{"formula": "paraelectric LiNbO₃", "xc": "PBE+D2", "hole mass (harmonic mean over directions) [m_e]": 1.838}
{"formula": "wurtzite AlSb", "case": "biaxially strained by -1.5% in the (0001) plane", "xc": "GLLB-SC", "hole mass (harmonic mean over directions) [m_e]": 0.265, "experimental value": "unstrained AlSb (F-43m): hole mass = 0.4 m_e (mean value)"}
{"formula": "rhombohedral InN₂Sc", "sg": "R3̄m", "xc": "DFT-LDA", "hole mass (harmonic mean over directions) [m_e]": 0.397, "shear modulus (Hill average) [GPa]": 116.1, "Young's modulus (Hill average) [GPa]": 294.0, "elastic constant C11 [GPa]": 409.2, "elastic constant C12 [GPa]": 123.3}
{"formula": "Ge₂SeTe", "case": "nanosheet", "xc": "MS2", "hole mass (harmonic mean over directions) [m_e]": 0.115}
{"formula": "alpha-alane (AlH₃)", "case": "+2% strain along the [0001] axis, no transverse cell relaxation", "xc": "GGA-PBE", "remark": "doubtful", "hole mass (harmonic mean over directions) [m_e]": 2.453}
{"formula": "trigonal AsGa₂P", "sg": "P3m1", "xc": "GLLB-SC", "hole mass (harmonic mean over directions) [m_e]": 0.205}
{"formula": "tetragonal AlGa₂N₄Y", "sg": "P4̄2m", "xc": "GGA-PBEsol", "hole mass (harmonic mean over directions) [m_e]": 1.211}
{"formula": "CdI2-type MgI2", "sg": "P-3m1", "case": "+2.4% biaxial strain in the (0001) plane", "xc": "r2SCAN+D3(BJ)", "hole mass (harmonic mean over directions) [m_e]": 0.687, "energy relative to the unstrained cell [meV/atom]": 6.902, "mean in-plane stress, positive in tension [GPa]": 1.323}